Calculated properties

Compound & Case & Method & Remark & Reverse activation barrier from the separately adsorbed products [eV] & ΔEa,app (covered − clean), with gas-phase reference states [eV] \\
\hline
the reaction NH3* → NH2* + H* on Mo(110) precovered with 7.1 NH per nm² & 1.12 nm² cell & optB88-vdW//rev-vdW-DF2 & the same calculation in rev-vdW-DF2 missed its lab check on clean surfaces' barriers; the layer has a lower arrangement that the search missed; counts from the reactant's rearranged layer; the search may have missed a lower arrangement of the layer & 1.50 & 0.25 \\